CdMg3S3Se in No. 38 by PET-MAD-S 1.6 (machine-learned potential) (remark: without LO-TO splitting) => highest phonon wavenumber at q = 0 (without LO–TO splitting) 335 1/cm
Cs2K2ZrSe4 in No. 21 by SevenNet-0+D3(BJ) (machine-learned potential) (remark: without LO-TO splitting) => highest phonon wavenumber at q = 0 (without LO–TO splitting) 252 1/cm
C10HgMn2O10 in No. 2, +4.5% biaxial strain in the (010) plane by r²SCAN+rVV10 (remark: without LO-TO splitting) => highest phonon wavenumber at q = 0 (without LO–TO splitting) 2129 1/cm
Mn4Co3Ni in I4/mmm by rVV10 (remark: without LO-TO splitting) => highest phonon wavenumber at q = 0 (without LO–TO splitting) 297 1/cm
Ta6PtAl2 in No. 189 by MACE-MPA-0 (machine-learned potential) (remark: without LO-TO splitting) => highest phonon wavenumber at q = 0 (without LO–TO splitting) 301 1/cm
Ti4TaAl5 in No. 123 by MACE-MPA-0 (machine-learned potential) (remark: without LO-TO splitting) => highest phonon wavenumber at q = 0 (without LO–TO splitting) 289 1/cm
Pt4Fe4Ga in I4/mmm by MACE-MPA-0 (machine-learned potential) (remark: without LO-TO splitting) => highest phonon wavenumber at q = 0 (without LO–TO splitting) 214 1/cm
LiNbRhGa in No. 216 by PBEsol (remark: without LO-TO splitting) => highest phonon wavenumber at q = 0 (without LO–TO splitting) 437 1/cm
TaAu6Sb in No. 123 by PBEsol (remark: without LO-TO splitting) => highest phonon wavenumber at q = 0 (without LO–TO splitting) 141 1/cm
Li2GeI4 in No. 139 by rev-vdW-DF2 (remark: without LO-TO splitting) => highest phonon wavenumber at q = 0 (without LO–TO splitting) 348 1/cm
Zr4FeAl2O in No. 164 by SevenNet-l3i5 (machine-learned potential) (remark: without LO-TO splitting) => highest phonon wavenumber at q = 0 (without LO–TO splitting) 492 1/cm
In4Pb in No. 164 by PET-MAD-S 1.6 (machine-learned potential) (remark: without LO-TO splitting) => highest phonon wavenumber at q = 0 (without LO–TO splitting) 109 1/cm